Calculations on the Re_Ga defect in AlGa7As8 (#216) (chemically ordered alloy, 4a site, 4 As neighbors, mean bond length 2.46 Å) with DFT (r2SCAN) (remark: the spin is unsure) yield a unpaired electrons (charge +2) of 2, a unpaired electrons (charge +1) of 1, a unpaired electrons (charge 0) of 0.0, a local moment on the Re atom (charge +2, in its PAW sphere) of 1.36 μB and a local moment on the Re atom (charge +1, in its PAW sphere) of 0.72 μB. Calculations on the gas-phase abstraction Sc(Me-amd)3 + OH → Sc(CH3NC(CH2)NCH3)(Me-amd)2 + H2O (Me-amd: N,N'-dimethylacetamidinate) with PBE0-D3(BJ)//ωB97X-D3(BJ) (remark: the same calculation in ωB97M-V missed its lab check on transition metals' reaction enthalpies) yield a reaction enthalpy at 298 K of -88.8 kJ/mol. Calculations on a single NO molecule on freestanding graphene with a pore formed by removing one six-carbon ring and substituting N for the 6 edge atoms with r²SCAN+rVV10 (remark: r2SCAN+rVV10 missed its lab check on the few such cases measured; may not be converged) yield an adsorption energy (in its physisorption well, negative if bound) of -0.420 eV. With PBEsol on HSE06 geometries, we obtain for the (S_O + Si_Hf) complex in monoclinic HfO2 (charge -1, spin 1/2, on the O site with 4 Hf at a mean 2.20 Å, about C1 symmetry, nucleus: Si with 3 O at 1.66 to 1.70 Å and 1 S at 2.26 Å, part of the defect and with the most spin) (remark: this charge is never the stable one; the isotropic part lacks core polarization) an isotropic ²⁹Si hyperfine coupling a of -1057 MHz and an axial ²⁹Si hyperfine coupling b (A∥ = a + 2b) of -30.1 MHz. Calculations on the reaction H(g) → H(surface) on initially unpassivated ruthenium (10-10) surface with hydrogen adsorbed to an areal density of 4.4 atoms/nm² (A = 0.92 nm² per surface cell) with r²SCAN+rVV10 (remark: this method missed its lab check; its electronic state is in doubt; r2SCAN+rVV10's magnetism here may be an artefact) yield a mean reaction energy (from zero up to this coverage) of -2.97 eV. With HSE06 ΔSCF on r²SCAN+rVV10 geometries, we obtain for a C atom (bonded to H and 2 C) of intact adsorbed hexafluoroacetylacetone (enol) on hydroxylated (0001) slab of hexagonal La2O3 (OH coverage: 10.0 nm⁻²) (adsorbed at an areal density of 0.83/nm²) (remark: its lab check passed, but had no case like this; one of several forms of this termination; the surface is metastable, as it has a lower form; a bond of the surface opens; a little less sure, as it converged slowly) a core-level C 1s binding energy (from the vacuum level of the adsorbate-free surface, calibrated to one measured line) of 287.86 eV. Calculations on cyclo[C(CHCH)CHCHCHCH] adsorbed on Rh(100) with rev-vdW-DF2 yield a net Bader charge on the adsorbate of -0.41 e, a work function change on adsorption (one adsorbate per 1.16 nm²) of -0.83 eV and a highest harmonic wavenumber of the adsorbate of 3083 cm-1. With rev-vdW-DF2, we obtain for the reaction BHI2* → BHI* + I* on Mo(111) (remark: this method missed its lab check; the saddle is mainly another motion than the bond's breaking; a reactant or product has no intact minimum; further bonds break past the saddle) an activation barrier from the adsorbed reactant of 0.03 eV and an energy of the transition state relative to the gas-phase reactant of -1.21 eV. With r²SCAN + defect scattering theory, we obtain for the (Cl_i + V_Ti) complex in Ti5Si3 (#193) (Ti vacancy, Wyckoff position 6g) (remark: not checked against measurements; only the initial slope, as a whole at.% may add far less) a residual resistivity in the dilute limit (averaged over directions) of 79.2 μΩ cm per at.%, a residual resistivity in the dilute limit (along a) of 97.8 μΩ cm per at.% and a residual resistivity in the dilute limit (along c) of 42.0 μΩ cm per at.%. With RPBE ΔSCF on r²SCAN+rVV10 geometries, we obtain for a surface W atom (bonded to 10 W, and to 2 C of the adsorbate; 0.1 Å above the adsorbate-free surface's top heavy atom) beside intact adsorbed ZrCp(NMe2)3 on uncovered (110) face of tungsten (adsorbed at an areal density of 0.88/nm²) (remark: its lab check passed, but had no case like this; partly dissociated, with a bond stretched by over 18%) a core-level W 4f7/2 binding energy (from the Fermi level, calibrated to one measured line) of 31.33 eV and a core-level W 4f7/2 binding-energy shift (relative to the substrate's own line) of -0.06 eV. Calculations on the reaction NH2(g) + H* → NH3(g) (abstraction by a radical) at a surface N atom on InN(000-1) surface with hydrogen adatoms (θ(H) = 3/4, in-plane cell area 1.30 nm²) with r²SCAN+rVV10 yield a Bader charge of the reacting H atom at the transition state of 0.42 e. With transition-state theory on RPBE, we obtain for a single Ni adatom on Ti(0001) under 1.5% of biaxial tension (remark: not checked against measurements; the adatom is metastable, as it's lower once it enters or rearranges the surface; the prefactor is assumed, and may be tenfold off) a rate per path of hopping in the easiest direction (25 °C) of 1.9e+10 s⁻¹, a rate per path of hopping in the easiest direction (100 °C) of 7.6e+10 s⁻¹ and a rate per path of hopping in the easiest direction (250 °C) of 4e+11 s⁻¹. With r²SCAN ΔSCF on HSE06 geometries, we obtain for an O atom (bonded to 2 Ge at 1.77 to 1.83 Å with an angle of 134°; 2.8 Å from the defect's centre; 4.8 Å into the amorphous GeO2 from the interface) at an O vacancy (charge 0; 3.5 Å into the amorphous GeO2 from the interface) in a stack of GeO2/Ge(001) interface (remark: atoms' shifts narrowly missed their lab check; one small model of the interface; a final state kept from drawing electrons into an empty level) a core-level O 1s binding-energy shift (relative to the mean line inside the amorphous GeO2 without the defect) of -0.15 eV. With RPBE, we obtain for BN (P63mc) (wurtzite structure, in tension along [10-10], other stresses relaxed) (remark: not checked against measurements) an engineering tensile strain at the peak stress of 11.7 %. Calculations on the gas-phase dissociation Ti(tBu)(OMe)3⁺ → Ti(OMe)3 + tBu⁺ with ωB97M-V//ωB97X-D3(BJ) (remark: not checked against measurements) yield a dissociation energy at 0 K of 1.49 eV. Calculations on a single Ta adatom on Os(0001) with transition-state theory on r²SCAN+rVV10 (remark: this method missed its lab check on barriers) yield a rate per path of hopping in the easiest direction (25 °C) of 190 s⁻¹, a rate per path of hopping in the easiest direction (100 °C) of 20000 s⁻¹, a rate per path of hopping in the easiest direction (250 °C) of 4.1e+06 s⁻¹ and a rate per path of hopping in the easiest direction (400 °C) of 7.8e+07 s⁻¹. Calculations on an O atom (of a hydroxyl; neighbours Zn at 2.07 Å (which has 5 O), In at 2.23 Å (6 O), In at 2.30 Å (6 O); H at 0.986 Å; 0.99 Å from the defect) at interstitial H (charge +1; as a hydroxyl; nearest metals In at 2.3 Å, Zn at 2.5 Å, In at 2.6 Å, Zn at 3.0 Å and In at 3.1 Å) in non-crystalline In–Ga–Zn oxide with [In]:[Ga]:[Zn] = 2:1:3 with r²SCAN with a full core hole (remark: such values missed their lab check; a learned potential made the glass) yield a shift of the onset of the O K-edge absorption (relative to the same atom without the defect) of 1.94 eV and a shift of the centroid of the O K-edge absorption (relative to the same atom without the defect) of 1.09 eV. Calculations on the dissociation of SiF2* into SiF* and F* on the Si-terminated HfSi(210) surface (lattice parameters b < c < a) with harmonic transition-state theory on rev-vdW-DF2 (remark: this method missed its lab check on barriers) yield a log10 of the forward rate constant in s⁻¹ (200 °C) of 10.1, a log10 of the forward rate constant in s⁻¹ (300 °C) of 10.6, a log10 of the forward rate constant in s⁻¹ (400 °C) of 10.9, a log10 of the backward rate constant in s⁻¹ (300 °C, per site at unit coverages) of 10.1 and a log10 of the reaction probability per collision from the gas (300 °C) of 0.0. With rev-vdW-DF2, we obtain for TiF4 adsorbed on Al-terminated Al3Ti(110) precovered with 7.1 CH3 per nm² (1.4 nm² cell) (remark: this method missed its lab check on clean surfaces; the surface itself rearranges; the layer rearranges into a lower form than its reference; an adsorbed state may be short-lived; the layer has a lower arrangement that the search missed; the search may have missed a lower arrangement of the layer; the layer is metastable) an adsorption energy (negative if bound) of -1.38 eV and a change in adsorption energy from the clean surface (positive if weaker) of 0.96 eV. With r²SCAN on r²SCAN+rVV10 geometries, we obtain for a surface O atom (bonded to H and Zn, and to Si of the adsorbate; donating an H bond to O; 0.6 Å above the adsorbate-free surface's top heavy atom) beside intact adsorbed Si2H6 on (0001)-oriented wurtzite-phase ZnO, surface-hydroxylated to 5.6 bridging OH groups/nm² (adsorbed at an areal density of 0.92/nm²) (remark: the slab has an unscreened polarization field; at best metastable, as a reacted form is lower; a bond of the surface opens) a Bader charge of O (ground state) of -1.49 e and a Bader charge of O (with the core hole, counting its charge) of -0.90 e. Calculations on Cu(110) with subsurface interstitial F (1.8 F atoms/nm², lowest-energy site 2.15–4.3 Å below the surface) with BEEF-vdW on rescaled rev-vdW-DF2 geometries (remark: the same calculation in rev-vdW-DF2 missed its lab check on pure metals; a whole plane shifted sideways, so it may depend on the slab's size; metastable, as a structure with a displaced host atom lies lower) yield an absorption energy (F taken from gaseous HF minus ½ H2, negative if exothermic) of 2.44 eV. With G0W0@ωB97X-D3(BJ)//ωB97X-D3(BJ), we obtain for gaseous CF3OH (name: trifluoromethanol) a binding energy of occupied level 1 (counted from the highest, with levels of like energy grouped) of 13.9 eV, a binding energy of occupied level 2 (counted from the highest, with levels of like energy grouped) of 15.4 eV, a binding energy of occupied level 3 (counted from the highest, with levels of like energy grouped) of 15.7 eV, a binding energy of occupied level 4 (counted from the highest, with levels of like energy grouped) of 16.4 eV, a binding energy of occupied level 5 (counted from the highest, with levels of like energy grouped) of 17.3 eV and a binding energy of occupied level 6 (counted from the highest, with levels of like energy grouped) of 17.8 eV. With RPBE at r²SCAN's lattice, we obtain for C on O's site next to N on O's site in HfZrO4 (Pc) (polar orthorhombic phase, Hf and Zr in alternate (001) planes, charge -1, at a 4-fold site of O and a 3-fold site of O, C1 symmetry, local vibrational mode: the only one, mainly a stretch of N-C) (remark: its lab check passed, but had no case like this) a harmonic wavenumber of 843 cm-1. With RPBE, we obtain for Sn/Zr(0001) (single adatom) (remark: the same calculation in r2SCAN+rVV10 missed its lab check on barriers; the program warned about an electronic state; the slab's magnetism may be an artefact) a hopping diffusion barrier in the easiest direction of 0.103 eV. Calculations on an O atom (bonded to 1 In and 2 Zn; 3.54 Å from the defect) at an O vacancy holding one H (charge -1; as H on metal; the missing O was bonded to 3 Ga; nearest metals Ga at 1.7 Å, Ga at 2.0 Å, Ga at 2.2 Å, Ga at 3.0 Å and Zn at 3.3 Å) in amorphous InGaZnO4 cooled from the melt at 3 K/ps with DFT (r2SCAN) (remark: such values missed their lab check; a learned potential made the glass; metals trap two of the electrons, and in HSE06 such forms are almost never as stable as charge +1) yield a quadrupole coupling C_Q of ¹⁷O of 4.22 MHz and a field-gradient asymmetry η of 0.44. With DFT (r2SCAN), we obtain for an O atom (bonded to 1 In and 3 Ga; 2.69 Å from the defect) at an O vacancy holding one H (charge +1; as H on metal; the missing O was bonded to 3 Ga; nearest metals Ga at 1.9 Å, Ga at 2.3 Å, Ga at 2.7 Å, Ga at 2.9 Å and Ga at 2.9 Å) in amorphous oxide of In and Ga in the atomic ratio 1:2 (remark: not checked against measurements; a learned potential made the glass; without the cell's charged background, about 0.2 eV higher per unit of positive charge; with the core hole its sign may differ) an initial-state O 1s binding-energy shift (relative to its element's mean in the defect-free film) of 0.66 eV and an initial-state O 1s binding-energy shift (relative to the same atom without the defect) of -0.09 eV. Calculations on an O atom (bonded to 3 Ga; 3.26 Å from the defect) at an O vacancy holding two H (charge 0; as two H on metals; the missing O was bonded to 3 Ga; nearest metals Ga at 1.7 Å, Ga at 1.9 Å, Ga at 2.3 Å, Ga at 3.3 Å and Ga at 3.4 Å) in amorphous Ga-Zn oxide (Ga:Zn = 5:1) with LAK on r²SCAN geometries (remark: such values missed their lab check; a learned potential made the glass) yield a quadrupole coupling C_Q of ¹⁷O of 6.11 MHz. With hybrid DFT (HSE06), we obtain for the Bi_Hf defect in HfSiO4 (#141) (μ_tot(q = 0) = 1 μB, μ_tot(q = -1) = 0 μB) (remark: such values missed their lab check) an emission width at 0 K (electron capture at charge 0) of 0.61 eV and an emission width at 0 K (hole capture at charge -1) of 0.55 eV. With HISS, we obtain for an O vacancy with added S near the interface of HfO2/SiO2 on Si0.75Ge0.25(001) strained to Si (in amorphous SiO2, 0.1 Å from interface 1, where SiO2 meets the top (001) surface of Si0.75Ge0.25) (remark: one site in one model; not checked against measurements) a passivation reaction energy (negative if exothermic) exchanging atoms with orthorhombic S8 (Fermi level at mid-gap of Si0.75Ge0.25) of -1.00 eV and a passivation reaction energy (negative if exothermic) from H2S, releasing H2 (Fermi level at mid-gap of Si0.75Ge0.25) of -0.50 eV. Calculations on the (Al_Zn + H_i) complex in sphalerite ZnTe (charge 0, C3v symmetry, local vibrational mode: the highest of 3, mainly a stretch of Al-H) with RPBE at r²SCAN's lattice yield a harmonic wavenumber (64-site cell, one k-point) of 1713 cm-1. With DD-r²SCAN, we obtain for Hf on Si's site next to a vacancy of N in β-Si3N4 (P63/m) (on the N site with 3 Si neighbours at a mean 1.73 Å, net spin 1 μB at charge +2 and 0 μB at charge +1) (remark: one charge is never the lowest (negative U)) a mass-weighted displacement ΔQ between the charge states (+2/+1) of 4.61 amu^½ Å and a largest displacement of an atom between the charge states (+2/+1) of 0.73 Å. With DFT (r2SCAN), we obtain for an In atom (bonded to 5 O; 3.75 Å from the defect) at interstitial H (charge +1; as a hydroxyl; nearest metals In at 2.6 Å, In at 2.6 Å, Zn at 2.7 Å, In at 2.8 Å and In at 3.3 Å) in amorphous In-Ga-Zn oxide (In:Ga:Zn = 10:1:1) (remark: such values missed their lab check, which had only other elements; a learned potential made the glass) a quadrupole coupling C_Q of ¹¹⁵In of 112 MHz and a field-gradient asymmetry η of 0.36.